Simulation summary

crystal; case; functional; remark; nuclear quadrupole coupling constant C_Q of ⁷¹Ga [MHz]
amorphous phase of InGaZnO₄ (270 K/ps quench); "Ga atom (bonded to 5 O; to 4 O without the defect; 3.85 Å from the defect) at an O vacancy (charge +2; the missing O was bonded to 2 In and 2 Zn; nearest metals Zn at 1.6 Å, Zn at 1.9 Å, In at 2.5 Å, In at 2.6 Å and Ga at 3.0 Å)"; HSE06 on r2SCAN geometries; "such values missed their lab check; a learned potential made the glass; includes a lasting rearrangement of the glass"; -27.3